Computed values

Calculations on LiTi(CO3)(PO4) [P21] with r2SCAN shifted to the HSE06 gap yield a refractive index in the long-wavelength limit of 1.68, a high-frequency relative permittivity of 2.82, an index of refraction at 589 nm of 1.71, an optical anisotropy Δn in the long-wavelength limit of 0.047, a refractive-index anisotropy at 589 nm of 0.051 and a V-number of 28.

Calculations on Ba2ZnIn2 [C2/m] with r2SCAN yield a reflectance at a wavelength of 450 nm of 52 %, a reflectance at a wavelength of 550 nm of 49 %, a reflectance at a wavelength of 633 nm of 48 % and a reflectance at a wavelength of 650 nm of 48 %.

Calculations on CaLaAgAu [F-43m] with r2SCAN yield a Fermi-level density of states of 0.73 per eV per atom.

Calculations on YPd4Ga6 [P-6m2] with r2SCAN yield an yttrium electric field gradient (Vzz) of -4.17 ×10²¹ V/m² and a η of the EFG at Y of 0.00.

With r2SCAN+rVV10, we obtain for CsZnAuS2 [Cmme] an E_form of -0.94 eV/atom.

With r2SCAN+U, we obtain for Sr2CoHfO6 [P4/mmm] an unscreened intraband plasma energy of 2.09 eV, a minimum Drude plasma frequency over polarization directions of 1.52 eV, a lowest-energy plasmon of 1.09 eV, a spectral width of the transmission window above the plasmon of 0.00 eV, an opaque-surface solar absorptance α_sol of 76 % and a daylight transmittance of a 10 nm film of 58 %.

With r2SCAN, we obtain for YPd12Sn3 [P4/mmm] a Fermi-level DOS including spin-orbit effects of 0.13 per eV per atom.

Calculations on LaCu2Zn [P63/mmc] with r2SCAN yield a Re εr at 633 nm wavelength of -11 and an absorptive part ε2 of the complex permittivity for 633 nm light of 13.

Calculations on ScTiRuIr [F-43m] with r2SCAN yield a σ_abs/V for a small spherical nanoparticle in water at λ = 400–700 nm of 11 μm²/μm³ and a σ_abs/V for a small spherical nanoparticle in water at λ = 700–1350 nm of 3.4 μm²/μm³.

With r2SCAN, we obtain for Rb3GdF6 [C2/m] an E_form of -3.50 eV/atom.

With r2SCAN+rVV10, we obtain for PdIr3Se8 [C2/m] a nearest-neighbour Ir–Se distance of 2.47 Å and a nearest-neighbour Pd–Se distance of 2.52 Å.

Calculations on Fr2PuO2Cl4 [C2/m] with r2SCAN+rVV10 shifted to the HSE06 gap yield a refractive index in the long-wavelength limit of 1.77, a high-frequency relative permittivity of 3.13, an index of refraction at 589 nm of 1.81, an optical anisotropy Δn in the long-wavelength limit of 0.016, a refractive-index anisotropy at 589 nm of 0.034 and a V-number of 20.

Calculations on Nb2MoSi2 [P4/mbm] with r2SCAN yield an incompressibility of 217 GPa.

With r2SCAN, we obtain for Tb3CrSe6 [Pnnm] a nearest-neighbour Cr–Se distance of 2.48 Å and a nearest-neighbour Tb–Se distance of 2.85 Å.

With r2SCAN+rVV10, we obtain for PbBi2Se4 [R-3m] a nearest-neighbour Bi–Se distance of 2.86 Å and a nearest-neighbour Pb–Se distance of 3.04 Å.

Calculations on Ag2MnV2Se6 [C2/m] with r2SCAN yield a density of 5.48 g cm⁻³.